Computed values

DFT (r2SCAN) gives a slab model of the (100) surface of TlHBr2 (thickness: approx. 7 Å, indexing: ordered cell, substitution: Cl for outermost Br) a calculated lowest direct bandgap of 3.301 eV.